{"compound": "Co at the Rh(111)/TaN(0001) coincidence interface with Ta-terminated WC-type TaN", "system": "A = 1.00 nm² per solute, coincidence lattice of 16:13 surface meshes, azimuthal rotation 13.9°, TaN strained by 1.5% and 1.5%", "method": "DFT (r2SCAN)", "remark": "not checked against measurements; an idealized interface, with no sites tried inside the TaN; the host has moments that may be an artifact; the conductor would break within itself first", "E_seg^FS, solute from a bulk substitutional site in Rh to the Rh fracture surface (negative = binding) [eV]": -0.24}
{"compound": "S at the coincidence interface of Rh(111) with Ti-terminated TiN(111)", "system": "one solute atom per 1.00 nm², matched at 16:13 surface cells, rotated by 13.9°, TiN strained by -0.4% and -0.4%", "method": "DFT (r2SCAN)", "remark": "not checked against measurements; an idealized interface, with no sites tried inside the TiN; the conductor would break within itself first", "surface segregation energy, substitutional solute in bulk Rh to the TiN fracture surface, negative if bound [eV]": -4.70}
{"compound": "Cl at the Σ9 (114)[1-10] symmetric tilt grain boundary in fcc Rh", "system": "one solute atom per 1.23 nm²", "method": "DFT (r2SCAN)", "remark": "not checked against measurements; the host has moments that may be an artifact; the fracture surfaces are metastable", "surface segregation energy from a substitutional site in bulk Rh, solute at its most stable site on either fracture surface (negative if bound) [eV]": -5.35}
{"compound": "P at the Rh(111)/β-Si₃N₄(0001) coincidence interface", "system": "A = 1.56 nm² per solute, coincidence lattice of 25:3 surface meshes, azimuthal rotation 30°, Si₃N₄ strained by 2% and 2%", "method": "DFT (r2SCAN)", "remark": "not checked against measurements; an idealized interface, with no sites tried inside the Si3N4; the host has moments that may be an artifact; may not be fully relaxed; includes a transfer of charge that parted faces wouldn't have", "surface segregation energy, substitutional solute in bulk Rh to the Si₃N₄ fracture surface, negative if bound [eV]": 0.13}